Computed values

r2SCAN+rVV10 and r2SCAN gives Bi2O2(C4O4) (space group C2/m) a band center of the strongest IR absorption of 1507 cm-1, a band strength A of the most intense IR absorption of 5278 km/mol, a total IR intensity of 13976 km/mol and an ω$_{LO}$,max of 1626 cm-1.

HSE06+SOC predicts that electrons in the conduction band of ThTe$_3$ (space group P2$_1$/m) has a thermoelectric power (TEP) at 600 K with doping of 1e+18 per cubic centimetre of -614 μV K⁻¹, a thermoelectric power (TEP) at 600 K with doping of 1e+19 per cubic centimetre of -419 μV K⁻¹, a thermoelectric power (TEP) at 600 K with doping of 1e+20 per cubic centimetre of -228 μV K⁻¹ and a thermoelectric power (TEP) at 600 K with doping of 1e+21 per cubic centimetre of -80 μV K⁻¹.